tetragonal SnP (tin monophosphide) (I4mm) was studied in DFT-r2SCAN, where its modulus of elasticity in shear equals 42.2 GPa, its Young's modulus of elasticity equals 105 GPa, its negative ratio of transverse to axial strain equals 0.24, its crystal density equals 5.55 g/cc, its bulk modulus under hydrostatic loading equals 61.7 GPa and its elastic anisotropy index Aᵁ equals 1.2. Measurements on SnP (I4mm) find a density of 5.68 g/cm³ (GeP type, tetragonal, high-pressure phase quenched to ambient, powder X-ray diffraction).
Within DFT-r2SCAN, monoclinic SnAg$_3$Sr$_2$ (Cm) is found to have a modulus of elasticity in shear of 19.4 GPa, a Young's modulus of elasticity of 50.8 GPa, a negative ratio of transverse to axial strain of 0.31, a crystal density of 6.43 g/cc, a bulk modulus under hydrostatic loading of 43.8 GPa and an elastic anisotropy index Aᵁ of 0.54.